Q: What does DFT (r2SCAN) give for an O atom (bonded to 1 Ga and 2 Zn; to 4 Zn without the defect; 2.33 Å from the defect) at an O vacancy holding two H (charge +2; as one H on metal and a hydroxyl; the missing O was bonded to 2 Ga and 1 Zn; nearest metals Ga at 1.4 Å, Zn at 1.9 Å, Ga at 2.3 Å, Zn at 3.6 Å and Zn at 3.6 Å) in amorphous Ga-Zn mixed oxide with a molar Ga-to-Zn ratio of 1:5 (remark: not checked against measurements; a learned potential made the glass; includes a lasting rearrangement of the glass; without the cell's charged background, about 0.2 eV higher per unit of positive charge; with the core hole its sign may differ)?
A: The O 1s binding energy shift in the initial-state approximation, relative to the O mean in the pristine film is -0.19 eV and the ΔE_B(O 1s, initial state) with respect to the same site in the defect-free cell is 0.04 eV.